Calculated properties

ωB97M-V/C-PCM//B3LYP-D4 run on aqueous-phase oxidation of Si(GeH3)2(OH)-GeH3 (a model cluster for SiGe) with H2O2 at the Si-Ge bond, stepwise oxidative pathway, 1 M etchant, 3 added explicit waters (remark: this method missed its lab check; ωB97M-V's barriers for Ge and SiGe are far above those from measured etch rates) finished: Gibbs energy barrier at 25 °C (largest rise from the reactants or any minimum reached first) = 89.5 kJ/mol, log10 of the Eyring rate per bond in s⁻¹ (25 °C, 1 mol/L of etchant) = -2.9
r²SCAN + transition-state theory with r²SCAN vibrations run on NiSi2 (Fm-3m), 0.2 at.% excess Si (remark: this method missed its lab check on diffusion in compounds; which defect holds an off-stoichiometry is unsure; leaves out a mechanism that could be faster) finished: Arrhenius activation energy at 300 °C of the net-transport (not tracer) diffusivity of Si = 2.30 eV, log10 of the net-transport (not tracer) diffusivity of Si in cm²/s at 100 °C = -31.0, log10 of the net-transport (not tracer) diffusivity of Si in cm²/s at 300 °C = -20.2, log10 of the net-transport (not tracer) diffusivity of Si in cm²/s at 400 °C = -17.2, prefactor of the net-transport (not tracer) diffusivity of Si = 1 cm²/s, activation volume of the net-transport (not tracer) diffusivity of Si = 0.79 atomic volumes
LAK on r²SCAN geometries run on amorphous InGaZnO4, Zn atom (neighbours O at 1.86, 1.87 and 1.92 Å; nearest metal Zn at 3.08 Å; 2.21 Å from the defect) at an O vacancy (charge +2; the missing O was bonded to 1 In, 1 Ga and 1 Zn; nearest metals In at 2.1 Å, Zn at 2.2 Å, Ga at 2.4 Å, Zn at 2.9 Å and Zn at 3.0 Å) (remark: such values missed their lab check; a learned potential made the glass) finished: quadrupole coupling C_Q of ⁶⁷Zn = 58.3 MHz, field-gradient asymmetry η = 0.35
r²SCAN + harmonic transition-state theory run on interface model 3 of SiO2 on Si(001), Si dangling bond (backed by three Si, a centre of the Pb family) near the interface, 0.9 Å into the Si from interface 1, total charge 0, reaction: Si• + H2 → Si-H + H (remark: one path at one site in one model; the released atom ends up bonded, not free; only H's modes are counted; no tunnelling; the same calculation in HSE06 missed its lab check) finished: kinetic isotope effect on the forward rate, hydrogen over deuterium (at 125 °C) = 4.9, kinetic isotope effect on the forward rate, hydrogen over deuterium (at 400 °C) = 2.9, kinetic isotope effect on the reverse rate, hydrogen over deuterium (at 125 °C) = 3.3, kinetic isotope effect on the reverse rate, hydrogen over deuterium (at 400 °C) = 2.0